{"formula": "Na₃BiHg₂O₆", "sg": "C2/m", "xc": "r²SCAN shifted to the HSE06 gap", "theoretical absorption onset energy minus bandgap [eV]": 0.60, "photon energy hν at the 10 per micron onset of direct absorption [eV]": 3.05, "absorption coefficient at 589 nm from direct transitions [per μm]": 1.2, "ideal PCE at 0.5 μm absorber thickness (direct transitions only) [%]": 16.6}
{"formula": "AgSc₂PuO₈", "sg": "C2/m", "xc": "r²SCAN shifted to the HSE06 gap", "theoretical absorption onset energy minus bandgap [eV]": 0.66, "photon energy hν at the 10 per micron onset of direct absorption [eV]": 3.05, "absorption coefficient at 589 nm from direct transitions [per μm]": 0.00, "ideal PCE at 0.5 μm absorber thickness (direct transitions only) [%]": 8.6}
{"formula": "CdIr2O6", "sg": "P-31m", "xc": "r²SCAN shifted to the HSE06 gap", "theoretical absorption onset energy minus bandgap [eV]": 0.06, "photon energy hν at the 10 per micron onset of direct absorption [eV]": 1.36, "absorption coefficient at 589 nm from direct transitions [per μm]": 73, "ideal PCE at 0.5 μm absorber thickness (direct transitions only) [%]": 31.8}
{"formula": "Rb₂BaNp₂S₇", "sg": "I4/mmm", "xc": "r²SCAN+rVV10 shifted to the HSE06 gap", "theoretical absorption onset energy minus bandgap [eV]": 0.00, "photon energy hν at the 10 per micron onset of direct absorption [eV]": 1.38, "absorption coefficient at 589 nm from direct transitions [per μm]": 12, "ideal PCE at 0.5 μm absorber thickness (direct transitions only) [%]": 32.9}